We ran r2SCAN+rVV10 on Cd₂HgMgSe₄ [I-42m] and found that its ΔH_f is -0.78 eV atom⁻¹.